Crystal; Symmetry; Case; Method; Remark; Result
Ca4Zr4SnGe7O28; P1; -; r2SCAN meta-GGA; -; average volume per atom 14 Å3/atom
cubic CaNbO3; -; -; r2SCAN+rVV10; -; computed electronic band gap 0.0 eV
B8 F32 Ga7 Mn1; P1; -; r2SCAN meta-GGA; -; average volume per atom 14 Å3/atom
In2 Lu2 Ni1 Sn4; Cmmm; -; DFT (PBEsol); -; compression modulus 73 GPa
Cd5 Co2 Hf4; P2/m; O_i; r2SCAN meta-GGA; -; "binding energy of an extra oxygen atom to the host lattice 4.01 eV; ΔV on adding one O atom 11.0 Å3; ΔM_tot of the cell on adding one O atom 0.03 μB"
In1 N2 Y3; P6_3/mmc; -; r2SCAN meta-GGA; -; area fraction of {0001} facets in the Wulff shape 11.2 %
BiInO4; P21/c; (11-1) surface; r2SCAN meta-GGA; may be polar; E_surf 1.1 J m⁻²
Ag3 Bi1 Se3; R3c; -; an optimally tuned hybrid with spin-orbit coupling; -; computed electronic band gap 1.0 eV
Fe1 Ge3 Mn2(001) surface; Cmmm; -; r2SCAN meta-GGA; -; r²SCAN adsorption energy of O -0.534 eV
Sb4SiSe8; F-43m; -; r2SCAN+rVV10; -; average volume per atom 29 Å3/atom
Ag2 Cd1 S3 Si1 Te1; Cm; -; r2SCAN meta-GGA; -; average volume per atom 24 Å3/atom
Ga1 Ni3 Pr2(112) surface; Imm2; -; RPBE; -; "DFT (RPBE) adsorption energy for H* -0.51 eV; DFT (RPBE) adsorption energy for S* -2.08 eV; RPBE adsorption energy of H relative to that of S 1.57 eV"
Al1 Ge1 O3; P-31m; ion: Cu, by: interstitial, directions: 1; a search for hops corrected in HSE06 (with a learned potential, which alone relaxed some or all structures); -; lowest barrier to long-range interstitial Cu migration with the HSE06 hybrid functional 0.145 eV
KAs; P212121; -; r2SCAN+rVV10; -; "modulus of elasticity in shear 9 GPa; elastic modulus (E) 25 GPa"
Er1 Rb1 Se3 Zn1; Cmcm; -; r2SCAN+rVV10; -; average volume per atom 28 Å3/atom
C1 Li2 Rh2; P4/mmm; -; r2SCAN, for its lowest face; -; "surface energy 0.89 J m⁻²; work function 1.90 eV"